According to GGA-PBEsol, Cs2ThBrCl4I in I4mm, no. 107 has a formation energy per atom of -2.07 eV per atom.
According to r²SCAN, MgMoRh2 in P4/mmm, no. 123 has a formation energy per atom of -0.34 eV per atom.
At the r2SCAN+SOC level, PtSbTe in Pmn21, no. 31 shows a formation energy per atom of -0.39 eV per atom.
At the HSE level, WHfS2Se2 in R3m, no. 160 (remark: doubtful: it includes the strain energy of another functional's geometry) shows a formation energy per atom of -0.99 eV per atom.
At the r²SCAN level, Zr2V3Ir in R-3m, no. 166 shows a formation energy per atom of -0.48 eV per atom.
At the RPA@r2SCAN level, NaAsH2 in Cm, no. 8 (remark: doubtful: it includes the strain energy of another functional's geometry) shows a formation energy per atom of -0.16 eV per atom.
According to GGA-PBEsol, PrIrPt in Imma, no. 74 has a formation energy per atom of -0.87 eV per atom.
At the MACE-MPA-0 (machine-learned potential) level, BaLaZnIn3 in P3m1, no. 156 shows a formation energy per atom of -0.45 eV per atom.
At the LDA level, BaPdSe2O6 in C2/c (remark: doubtful: it includes the strain energy of another functional's geometry) shows a formation energy per atom of -1.50 eV per atom.
According to LDA, HfSn2 in I4/mcm (remark: doubtful: it includes the strain energy of another functional's geometry) has a formation energy per atom of -0.20 eV per atom.
At the MS-PBEl level, WCo3Al2 in P4/mmm, no. 123 shows a formation energy per atom of -0.41 eV per atom.
At the LDA level, ZrNb2C2 in Immm, no. 71 shows a formation energy per atom of -0.71 eV per atom.
According to vdW-DF3-opt1, AuAlSiSe4 in I-4, no. 82 has a formation energy per atom of -0.45 eV per atom.
According to RPA@r2SCAN, ScTi2N3 in Immm, no. 71 has a formation energy per atom of -1.86 eV per atom.
According to LDA, In3Ga2N5 in Imm2, no. 44 (remark: doubtful: it includes the strain energy of another functional's geometry) has a formation energy per atom of -0.40 eV per atom.
At the AM05 level, MgCdS2 in I41/amd, no. 141 shows a formation energy per atom of -0.90 eV per atom.
According to AM05, Ti4InAlC2 in P-6m2, no. 187 (remark: doubtful: it includes the strain energy of another functional's geometry) has a formation energy per atom of -0.75 eV per atom.
At the GGA-PBEsol level, Au2AlBSe4 in I-4 shows a formation energy per atom of -0.18 eV per atom.
According to SCAN, Sr2Au in I4/mcm, no. 140 has a formation energy per atom of -0.65 eV per atom.
According to LAK, RbAlGeBr6 in P312, no. 149 has a formation energy per atom of -1.31 eV per atom.
According to vdW-DF2, In2BNP2 in Cm, no. 8 has a formation energy per atom of -0.02 eV per atom.
According to HSE, RhCu3 in Pmm2, no. 25 (remark: doubtful: it includes the strain energy of another functional's geometry) has a formation energy per atom of 0.05 eV per atom.
At the GGA-PBEsol level, Ga4AlN3Sb2 in R3m shows a formation energy per atom of -0.38 eV per atom.
At the r²SCAN level, BaPdN in P42/mmc, no. 131 shows a formation energy per atom of -0.54 eV per atom.
According to GGA-PBEsol, Ag4BrCl3 in Amm2, no. 38 has a formation energy per atom of -0.38 eV per atom.
According to LDA, LiPbNO in R3m, no. 160 (remark: doubtful: it includes the strain energy of another functional's geometry) has a formation energy per atom of -0.59 eV per atom.
At the r²SCAN level, Ag8CuNi in Cmmm, no. 65 shows a formation energy per atom of 0.09 eV per atom.
According to r²SCAN, Sr2HfSe4 in I4/mmm, no. 139 has a formation energy per atom of -1.88 eV per atom.
At the SCAN level, Cd5STe4 in I-4m2, no. 119 (remark: doubtful: it includes the strain energy of another functional's geometry) shows a formation energy per atom of -0.52 eV per atom.
According to PET-MAD-S 1.6 (machine-learned potential), Pb4CdTe5 in I4/m has a formation energy per atom of -0.50 eV per atom.
At the HSE level, Ti3IrRhIn3 in P-6, no. 174 shows a formation energy per atom of -0.64 eV per atom.
According to r²SCAN, Mg4Te7O in R3, no. 146 has a formation energy per atom of -0.81 eV per atom.